{"compound": "tetragonal Br4 I2 K2 Te1", "space_group": "I4/m, #87", "system": "biaxially strained by -1.5% in the (001) plane", "method": "r2SCAN", "V/N [Å3/atom]": 37}
{"compound": "trigonal Cu3 Hf1 Ti2", "space_group": "P3̄m1, #164", "method": "PBEsol", "remark": "without LO-TO splitting", "top zone-centre optical mode [cm-1]": 225}